DFT results

baddeleyite-type HfO2, defect pair of a Nb substitutional on Hf and a Ba substitutional on Hf (Nb_Hf–Ba_Hf), charge -2, spin 1/2, about C1 symmetry, nucleus: O with 1 Nb at 2.06 Å and 2 Hf at 2.07 to 2.13 Å, 2.06 Å from the atom with the most spin
functional: HSE06 hybrid DFT
Fermi contact hyperfine coupling a_iso of ¹⁷O: 3.17 MHz
anisotropic part b of the ¹⁷O hyperfine interaction (A∥ = a_iso + 2b): -3.82 MHz
e²qQ/h for ¹⁷O: 2.02 MHz
η: 0.77
site spin magnetisation (Voronoi-cell integration): 0.034 electrons
l = 1 component of the spin population in the atom's PAW sphere: 0.006 electrons

alpha-Al2O3 [R-3c, #167], defect pair of a Zn substitutional on Al and a Zn substitutional on Al (Zn_Al–Zn_Al), charge -1, spin 1/2, about C1 symmetry, nucleus: O with 3 Al at 1.83 to 1.96 Å and 1 Zn at 2.14 Å, 2.48 Å from the atom with the most spin
functional: r2SCAN on HSE06 geometries
remark: HSE06, which gave the structure, may spread the hole too far; in a test radical the isotropic part was over 25% off the all-electron value
Fermi contact hyperfine coupling a_iso of ¹⁷O: -23.8 MHz
anisotropic part b of the ¹⁷O hyperfine interaction (A∥ = a_iso + 2b): -20.7 MHz

monoclinic ZrO2, Pd substitutional on Zr (Pd_Zr), charge -3, spin 1/2, about C1 symmetry, nucleus: O with 2 Zr at 1.96 to 2.05 Å and 1 Pd at 2.16 Å, 2.16 Å from the atom with the most spin
functional: HSE06 hybrid DFT
Fermi contact hyperfine coupling a_iso of ¹⁷O: -54.6 MHz
anisotropic part b of the ¹⁷O hyperfine interaction (A∥ = a_iso + 2b): -7.20 MHz
e²qQ/h for ¹⁷O: -1.22 MHz
η: 0.06
site spin magnetisation (Voronoi-cell integration): 0.049 electrons
net s-electron spin within the atom's projector augmented-wave sphere: 0.006 electrons